Simulation summary

Crystal, System, Functional, Remark, 50 eV total electron ionisation (EI) cross-section [Å²], 70 eV total electron ionisation (EI) cross-section [Å²], 100 eV total electron ionisation (EI) cross-section [Å²], 200 eV total electron ionisation (EI) cross-section [Å²], 500 eV total electron ionisation (EI) cross-section [Å²], 1000 eV total electron ionisation (EI) cross-section [Å²]
gaseous LuS, name: lutetium monosulfide, binary-encounter-Bethe (BEB) theory on G0W0 levels//ωB97X-D3(BJ), not checked against measurements, 10.6, 10.5, 9.81, 7.68, 4.81, 3.16